Calculations on Bi substituting for Te in a sheet of WSTe (1 in 12) with r2SCAN (remark: doubtful) yield an IP of 5.0 eV. With LDA, we obtain for substitutional Ir on the Ge site in rutile germanium(IV) oxide (on 1 of 8 sublattice sites) a net spin magnetisation per cell of 1 μ_B and a largest on-site spin moment of 0.581 μ_B. Calculations on a neutral Se-on-S antisite (site 1 of 4) in trigonal Zn5Cd3S4Se4 [P3m1, trigonal] (48-atom host supercell, chemical potentials taken from the elemental phases) with r2SCAN+D3(BJ) (remark: doubtful: it includes the strain energy of another functional's geometry) yield a formation energy E_f of 0.2 eV. With HSE06, we obtain for the monoclinic AlGa4P3Sb2(010) surface [Cm, monoclinic] (film thickness 6.1 Å) a theoretical smallest direct gap of 1.146 eV. Calculations on Ag substituting for Cu (next to 4 Al, 1 Cu and 3 Ni) in Ni3Cu3Al2 [R3m] (1 in 12) with r2SCAN+SOC yield a density of states within about 0.4 eV of the Fermi energy of 0.526 states/eV per atom. Calculations on triclinic In6Te3SeS4 [P1, triclinic] with PBEsol yield a theoretical bandgap of 0.0 eV. With r2SCAN, we obtain for substitutional As on the P site (next to 1 Si) in triclinic ZrSiP2 [P1, triclinic] (on 1 of 14 sublattice sites) a ΔE_sub of 0.4 eV. Calculations on a neutral Ti monovacancy in a sheet of ZrTi2Se6 (zirconium titanium selenide) (supercell size: 27 atoms) with vdW-DF2 (remark: doubtful) yield a conduction band minimum below the vacuum level of 5.4 eV. With mBEEF, we obtain for the (110) surface of MoCoGa [F-43m] (9.8 Å film) a theoretical bandgap of 0.0 eV. Calculations on the orthorhombic Fe-Co-Ga compound FeCo6Ga5(010) surface [Cmmm, orthorhombic] (film thickness 12.1 Å) with LDA yield a density of states within about 0.2 eV of the Fermi energy of 0.580 states/eV per atom, a spin polarization near EF of -12.48 % and a largest on-site spin moment of 2.526 μ_B. With r2SCAN+rVV10, we obtain for Ti substituting for Sc in a sheet of ScPS4 (1 in 6) (remark: doubtful: it includes the strain energy of another functional's geometry) a ΔE_sub of 1.8 eV. Calculations on a neutral In-on-Te antisite (site 2 of 3) in Ba2InTe4 [P21/m] (28-atom cell) with r2SCAN yield an average outward breathing displacement of the defect's nearest neighbours of -0.712 Å and a maximum host-atom displacement Δr_max of 0.789 Å.